At the optB88-vdW//rev-vdW-DF2 level, the reaction OH* → H* + O* on Cu(111) (remark: the same calculation in rev-vdW-DF2 missed its lab check) shows an activation energy from the adsorbed reactant of 1.68 eV.

According to r²SCAN+rVV10, tetragonal (P42/nmc) HfO2 with Sn on 6.25% of the cation sites (clamped to the polar phase's (111) plane at +2% biaxial strain, in its own lowest orientation, one quasi-random Hf30Sn2O64 cell) (remark: the tetragonal cell is distorted, and is tetragonal only on average) has a Bader charge of Sn (average) of 2.60 e, a Bader charge of Hf (average) of 2.74 e and a Bader charge of O (average) of -1.36 e.

According to rev-vdW-DF2//r²SCAN+rVV10, the reaction Cu(OCH3)* + H* (on O) → Cu vacancy holding 1 H + Cu(OCH3)(g) at a top Cu atom (originally bonded to 1 O) on unpassivated Cu$_{2}$O(111) surface (surface unit cell of 1.24 nm²) (remark: not checked against measurements; its electronic state is in doubt) has a desorption energy of the volatile etch product of 3.01 eV.

At the r2SCAN level, an In atom (with a share of the trapped electrons; neighbours O at 2.12, 2.23, 2.25 and 2.28 Å; H at 2.03 Å; nearest metal Ga at 2.76 Å; 1.98 Å from the defect) at an O vacancy holding one H (charge -1; as H on metal; the missing O was bonded to 3 In and 1 Ga; nearest metals Ga at 1.4 Å, In at 2.0 Å, In at 2.5 Å, In at 3.6 Å and Ga at 3.9 Å) in amorphous InGaZnO_x (In/Ga/Zn molar ratio 3/1/1) (remark: not checked against measurements; a learned potential made the glass; metals trap two of the electrons, and in HSE06 such forms are almost never as stable as charge +1; without the cell's charged background, about 0.2 eV higher per unit of positive charge; with the core hole its sign may differ) shows an initial-state contribution to the In 1s binding energy shift from the average over In atoms in the defect-free film of 0.35 eV and an In 1s binding energy shift without final-state effects, relative to the same atom in the absence of the defect of 0.51 eV.

At the LDA level, monoclinic (P21/c) ZrO2 with Ce on 12.5% of the cation sites (stress-free, one quasi-random Zr28Ce4O64 cell) (remark: not checked against measurements) shows a ⟨ε$_{∞}$⟩ of 5.56.

According to transition-state theory on r²SCAN+rVV10, the reaction O-H* + Ru(chd)(CO)3 → O-Ru(CO)3(chd·H)* (Ru(chd)(CO)3 = tricarbonyl(1,3-cyclohexadiene)ruthenium) on a-Al$_{2}$O$_{3}$ slab with 7.2 surface OH per nm² (cell footprint 1.11 nm², gas pressure set to 10 Pa) (remark: this method missed its lab check on sticking probabilities; a lower path may exist; one patch of a glass that a learned potential made; the product can fall back, so it assumes a further step that takes 1 s; the slab has a lower form; with estimated vibrations) has a log10 of the net rate per site in s⁻¹ at 150 °C, ignoring competing reactions of -16.0, a log10 of the net rate per site in s⁻¹ at 250 °C, ignoring competing reactions of -15.6, a log10 of the net rate per site in s⁻¹ at 350 °C, ignoring competing reactions of -15.4 and a log10 of the net rate per site in s⁻¹ at 450 °C, ignoring competing reactions of -15.2.

According to r²SCAN+rVV10, MoF6 adsorbed on α-cristobalite SiO2(101) with 2.4 OSiMe3 and 2.4 OH per nm² (coverage 0.61 per nm², intact) (remark: one of several forms of this termination) has a minimum nonbonded Mo(ads)···H(surf) distance of 3.12 Å and a largest change in molybdenum-fluorine bond length on adsorption of -0.007 Å.

According to CCSD(T)//ωB97X-D3(BJ), gaseous Y(MeCp) (name: (methylcyclopentadienyl)yttrium) (remark: not checked against measurements) has a negative-ion vertical detachment energy of 0.35 eV.

At the r2SCAN level, an O atom (bonded to 3 In and 1 Ga; 3.38 Å from the defect) at an O vacancy holding one H (charge +1; as H on metal; the missing O was bonded to 2 In and 2 Ga; nearest metals In at 2.0 Å, Ga at 2.3 Å, In at 2.3 Å, Ga at 2.4 Å and In at 2.9 Å) in amorphous In-Ga-Zn oxide (In:Ga:Zn = 3:2:1) (remark: not checked against measurements; a learned potential made the glass; without the cell's charged background, about 0.2 eV higher per unit of positive charge; with the core hole its sign may differ) shows an initial-state contribution to the O 1s binding energy shift from the average over O atoms in the defect-free film of 0.39 eV and an O 1s binding energy shift without final-state effects, relative to the same atom in the absence of the defect of 0.09 eV.

According to HSE06 (partly with r²SCAN force constants) + T-matrix and Boltzmann transport, Sc on the In site in InAs (charge state 0, 1×10²⁰ defects per cm³) (remark: the same calculation in r2SCAN missed its lab check) has a decrease in the lattice contribution to the thermal conductivity at room temperature of 38 % and an additional thermal resistivity at room temperature of 22 m K/kW.

According to transition-state theory on rev-vdW-DF2//r²SCAN+rVV10, the reaction MoO2Cl2 → MoO2Cl2* (between the inhibitors) at a full inhibitor layer of pyridine (bound by pyridine → C5H4N* + H*; 3.8 per nm²) on bare TiSi$_{2}$(001) in the C54 phase (cell footprint 1.57 nm², gas pressure set to 10 Pa) (remark: not checked against measurements; a lower path may exist; from a constrained structure, not a true saddle; the adsorbed precursor is ionized, so this holds only at about one per cell; the product can fall back, so it assumes a further step that takes 1 s; the slab has a lower form; the top may be a constrained point on the way into the layer; with estimated vibrations) has a log10 of the net rate per site in s⁻¹ at 250 °C, ignoring competing reactions of 2.6, a log10 of the net rate per site in s⁻¹ at 400 °C, ignoring competing reactions of -1.1 and a log10 of the net rate per site in s⁻¹ at 550 °C, ignoring competing reactions of -3.4.

At the vdW-DF2 level, Sn(NMe2)4 adsorbed on Ru(0001), with a quarter layer of O in hcp hollows (2×2) (molecularly adsorbed at 0.99 per nm²) (remark: not checked against measurements; at best metastable, as a reacted form is lower in r2SCAN+rVV10; a bond of the surface opens) shows a binding energy to the surface (negative if bound) of -1.87 eV.